Crystal & Space group & System & Method & Result \\
\hline
ordered Si₀.₅Ge₀.₅O₂ & P1, triclinic & - & r2SCAN meta-GGA & calculated band gap 5.16 eV \\
Sc2CuSn & P4/mmm & - & DFT (PBEsol) & ⟨ρλ⟩ (orientational average) 16.07 10⁻¹⁶ Ω m²; resistivity–mean free path product in the basal plane 12.97 10⁻¹⁶ Ω m²; ρ0 × λ (∥ c) 30.82 10⁻¹⁶ Ω m²; Poisson's ratio νH in the Hill approximation 0.338; polycrystalline longitudinal elastic wave velocity vl 4.657 km s⁻¹; polycrystalline shear wave velocity 2.301 km s⁻¹ \\
NbAgCo₄ & F4̄3m, cubic & at the lattice parameters of NbAgCu₄ & HSEsol & net spin moment 1.05 μ_B/atom \\
Pb₄SnSe₂Te₃ & R3m, rhombohedral & (0001) in-plane biaxial strain of -4.5% & r2SCAN meta-GGA & lattice strain perpendicular to the (0001) planes 4.802 % \\